Simulation summary

Crystal & Space group & System & Theory & Result \\
\hline
Al2N4ScY & P2/m, #10 & -0.5% (001) biaxial strain & DFT-LDA & maximum first-shell N–neighbour separation r_max 2.277 angstrom; εzz (z normal to the (001) plane) 0.220 % \\
CNTi2 & Pmmn, #59 & under uniaxial strain of -0.8% in the [010] direction & DFT (r2SCAN) & maximum first-shell N–neighbour separation r_max 2.169 angstrom; mean lateral strain ε_lat 0.152 % \\
Rb4NCl & C2/m & -2.4% biaxial strain in the (001) plane & DFT (PBEsol) & maximum first-shell N–neighbour separation r_max 2.876 angstrom; εzz (z normal to the (001) plane) 0.999 % \\
GeN4Si2 & Pm, #6 & under uniaxial strain of +1.6% in the [100] direction & DFT (PBEsol) & maximum first-shell N–neighbour separation r_max 1.844 angstrom \\